Formula	System	Theory	Remark	Result
amorphous oxide of Ga and Zn in the atomic ratio 1:1	O atom (bonded to 2 Ga and 2 Zn; 2.67 Å from the defect) at interstitial H (charge -1; as H on metal; nearest metals Zn at 1.6 Å, Zn at 1.8 Å, Ga at 2.8 Å, Zn at 2.9 Å and Zn at 2.9 Å)	HSE06 on r2SCAN geometries	such values missed their lab check; a learned potential made the glass; usually not the lowest form at this charge	¹⁷O C_Q 3.41 MHz
amorphous oxide of In and Ga in the atomic ratio 1:1	O atom (bonded to 3 Ga; 2.84 Å from the defect) at an O vacancy (charge 0; the missing O was bonded to 1 In and 2 Ga; nearest metals In at 1.3 Å, Ga at 1.6 Å, In at 3.5 Å, Ga at 3.5 Å and Ga at 3.5 Å)	LAK on r2SCAN geometries	such values missed their lab check; a learned potential made the glass; includes a lasting rearrangement of the glass	¹⁷O C_Q 5.39 MHz
amorphous indium gallium zinc oxide with an atomic ratio of In:Ga:Zn = 1:2:1	O atom (bonded to 1 In, 1 Ga and 1 Zn; 2.85 Å from the defect) at interstitial H (charge -1; as H on metal; nearest metals Ga at 1.6 Å, In at 2.1 Å, Zn at 2.9 Å, Zn at 3.4 Å and Zn at 3.4 Å)	LAK on r2SCAN geometries	such values missed their lab check; a learned potential made the glass; usually not the lowest form at this charge; includes a lasting rearrangement of the glass	¹⁷O C_Q 4.73 MHz
amorphous oxide of In and Ga in the atomic ratio 1:2	O atom (bonded to 1 In and 2 Ga; 2.81 Å from the defect) at an O vacancy holding one H (charge -1; as H on metal; the missing O was bonded to 3 Ga; nearest metals Ga at 1.9 Å, Ga at 2.1 Å, Ga at 2.4 Å, Ga at 2.7 Å and Ga at 3.4 Å)	HSE06 on r2SCAN geometries	such values missed their lab check; a learned potential made the glass; it may ionize in a larger cell; metals trap two of the electrons, and in HSE06 such forms are almost never as stable as charge +1	¹⁷O C_Q 5.52 MHz
amorphous indium gallium zinc oxide with an atomic ratio of In:Ga:Zn = 1:3:6	O atom (bonded to 2 Ga and 2 Zn; 3.47 Å from the defect) at an O vacancy holding one H (charge +1; as H on metal; the missing O was bonded to 1 Ga and 3 Zn; nearest metals Zn at 1.8 Å, Zn at 1.8 Å, Zn at 2.7 Å, Zn at 2.9 Å and Ga at 2.9 Å)	LAK on r2SCAN geometries	such values missed their lab check; a learned potential made the glass; includes a lasting rearrangement of the glass	¹⁷O C_Q 1.14 MHz
amorphous indium gallium zinc oxide with an atomic ratio of In:Ga:Zn = 2:1:3	O atom (bonded to 2 Ga and 1 Zn; 3.63 Å from the defect) at an O vacancy (charge +2; the missing O was bonded to 1 Ga and 3 Zn; nearest metals Zn at 2.2 Å, Ga at 2.2 Å, Zn at 2.2 Å, Zn at 2.6 Å and Ga at 3.2 Å)	r²SCAN	such values missed their lab check; a learned potential made the glass; includes a lasting rearrangement of the glass	¹⁷O C_Q 4.80 MHz; electric-field-gradient (EFG) asymmetry η 0.69
amorphous indium gallium zinc oxide with an atomic ratio of In:Ga:Zn = 10:1:1	O atom (bonded to 3 In; 3.06 Å from the defect) at an O vacancy holding one H (charge +1; as H on metal; the missing O was bonded to 2 In and 1 Ga; nearest metals Ga at 2.0 Å, In at 2.3 Å, In at 2.7 Å, Zn at 3.7 Å and Ga at 3.8 Å)	r²SCAN	such values missed their lab check; a learned potential made the glass	¹⁷O C_Q 5.42 MHz; electric-field-gradient (EFG) asymmetry η 0.36
amorphous In-Ga-Zn oxide (In:Ga:Zn = 2:3:1)	O atom (bonded to 3 In and 1 Ga at 1.89 to 2.23 Å), defect-free, quenched sample 3	r2SCAN with semicore states	such values missed their lab check; a learned potential made the glass	¹⁷O C_Q -2.53 MHz
amorphous oxide of In and Zn in the atomic ratio 1:5	O atom (bonded to 1 In and 2 Zn at 1.94 to 2.14 Å), melt-quench model no. 5, without defects	r2SCAN with semicore states	such values missed their lab check; a learned potential made the glass	¹⁷O C_Q 3.89 MHz
amorphous indium gallium zinc oxide with an atomic ratio of In:Ga:Zn = 5:1:3	O atom (bonded to 2 In and 2 Zn; 3.36 Å from the defect) at an O vacancy (charge 0; the missing O was bonded to 3 In and 1 Zn; nearest metals Zn at 1.7 Å, In at 2.0 Å, In at 2.2 Å, In at 2.8 Å and Zn at 3.0 Å)	LAK on r2SCAN geometries	such values missed their lab check; a learned potential made the glass; it may ionize in a larger cell; the sign means little, as η is near 1	¹⁷O C_Q 1.70 MHz
amorphous indium gallium zinc oxide with an atomic ratio of In:Ga:Zn = 3:2:1	O atom (bonded to 1 In and 2 Ga; 2.93 Å from the defect) at interstitial H (charge +1; as a hydroxyl; nearest metals Ga at 2.3 Å, Zn at 2.5 Å, Ga at 2.7 Å, In at 2.7 Å and Ga at 3.0 Å)	HSE06 on r2SCAN geometries	such values missed their lab check; a learned potential made the glass	¹⁷O C_Q 5.23 MHz
amorphous In-Zn oxide (In:Zn = 1:2)	O atom (bonded to 2 In and 1 Zn; to 2 In and 2 Zn without the defect; 2.63 Å from the defect) at an O vacancy holding one H (charge +1; as H on metal; the missing O was bonded to 3 In and 2 Zn; nearest metals Zn at 1.9 Å, In at 2.1 Å, In at 2.5 Å, In at 2.7 Å and Zn at 2.7 Å)	HSE06 on r2SCAN geometries	such values missed their lab check; a learned potential made the glass	¹⁷O C_Q 4.64 MHz